{"formula": "bare RuAl(110)", "case": "W atom (bonded to 6 F, and to Ru of the surface) of intact adsorbed WF6, coverage 1.00 per nm²", "xc": "r²SCAN+rVV10", "remark": "partly dissociated, with a bond stretched by over 18%; at best metastable, as a reacted form is lower", "smallest bond length d(W–F) [Å]": 1.89, "largest bond length d(W–F) [Å]": 2.18, "r(W_ads–Ru_surf) [Å]": 2.33, "vertical offset Δz from the highest non-H atom of the pre-adsorption surface [Å]": 1.9}
{"formula": "bare a-InGaZnO4 surface", "case": "W atom (bonded to 6 F, and to O of the surface) of intact adsorbed WF6, coverage = 0.86/nm2", "xc": "r²SCAN+rVV10", "remark": "one small patch, and a learned potential made the glass; partly dissociated, with a bond stretched by over 18%; a bond of the surface opens", "smallest bond length d(W–F) [Å]": 1.83, "largest bond length d(W–F) [Å]": 2.24, "r(W_ads–O_surf) [Å]": 1.79, "vertical offset Δz from the highest non-H atom of the pre-adsorption surface [Å]": 1.1}